(101) surface of α-cristobalite SiO₂ with 4.9 Q³ silanols/nm², band of the Hf-O stretch of OH bonded to Hf (mixed with the motion of the slab's own bonds; the highest in wavenumber of 3 such; one mode per cell) at the reacting site before the step Hf-O-H* + ZnEt2 → Hf-O-ZnEt* + C2H6 (earlier: HfCl4 binds at O-H and loses Cl as HCl, then H2O replaces the grafted group's Cl with OH, releasing HCl (three times)), 1.6 nm² cell / r2SCAN+rVV10 (remark: such values missed their lab check in r2SCAN+rVV10; less sure, as it couples to atoms that were held) / harmonic normal-mode frequency 702 cm^-1 / harmonic vibrational frequency upon H-to-D isotopic substitution 679 cm^-1
β-Si3N4(0001) with 6.0 NH2 and 6.0 NH per nm², band of the bend of NH bonded to two Si (the higher in wavenumber of 2 such; one mode per cell) at the reacting site after the step Ru(chd)(CO)3 → Ru(chd)(CO)2* + CO (chd = 1,3-cyclohexadiene), 1.5 nm² cell / PBEsol (remark: such values missed their lab check in r2SCAN+rVV10; the product may have lower forms) / harmonic normal-mode frequency 1147 cm^-1
fluorinated monoclinic HfO2(-111), with 18.3 F per nm², band of the Hf-F stretch of F bonded to two Hf (mixed with the skeletal bend at Hf bonded to four F and three O; skeletal bend at Hf bonded to three F and four O; the lower in wavenumber of 2 such; 3 modes per cell), 1.3 nm² cell / rev-vdW-DF2 (remark: such values missed their lab check in r2SCAN+rVV10; less sure, as it couples to atoms that were held) / harmonic freq. (intensity-weighted avg.) 368 cm^-1
amorphous InGaZnO4 with 6.9 OH per nm², band of the rock of CH3 bonded to C (mixed with the twist of CH2 bonded to C and Zn; the higher in wavenumber of 2 such; one mode per cell) at the reacting site before the step O-H* + O-ZnEt* → (O)2Zn* + C2H6 (earlier: ZnEt2 binds at O-H and loses Et as C2H6), 1.2 nm² cell / PBEsol (remark: such values missed their lab check in r2SCAN+rVV10; one small patch, and a learned potential made the glass) / harmonic normal-mode frequency 1200 cm^-1